DFT results

With rev-vdW-DF2, we obtain for CH3N(CH2)CH2 on the Al-terminated (100) surface of NiAl a minimum adsorbate–surface C–Al distance of 2.05 angstrom, a minimum adsorbate–surface N–Al distance of 2.03 angstrom and a maximum C-N bond length within the adsorbate of 1.52 angstrom.

With rev-vdW-DF2, we obtain for adsorbed CCCC(CF3)O on θ-CuAl2(101) with mixed Al/Cu termination (remark: the surface itself rearranges) a minimum adsorbate–surface C–Al distance of 1.98 angstrom, a minimum adsorbate–surface C–Cu distance of 2.06 angstrom, a minimum adsorbate–surface O–Al distance of 1.82 angstrom, a longest C–C bond in the adsorbed species of 1.53 angstrom, an intra-adsorbate C–O bond length of 1.31 angstrom and a maximum C-F bond length within the adsorbate of 1.36 angstrom.

With rev-vdW-DF2, we obtain for CH3CHCH on the Al-terminated (10-11) surface of Ni2Al3 a minimum adsorbate–surface C–Al distance of 2.00 angstrom, a maximum C-H bond length within the adsorbate of 1.11 angstrom and an adsorbate C–C bond length of 1.53 angstrom.

With rev-vdW-DF2, we obtain for CH2CNCH2 adsorbed on the Al/Cu-terminated (001) surface of η2-CuAl, indexed with b < c < a a minimum adsorbate–surface C–Al distance of 2.07 angstrom, a minimum adsorbate–surface C–Cu distance of 2.01 angstrom, a minimum adsorbate–surface N–Al distance of 1.92 angstrom, an intra-adsorbate C–H bond length of 1.10 angstrom, an adsorbate C–C bond length of 1.45 angstrom and a maximum C-N bond length within the adsorbate of 1.46 angstrom.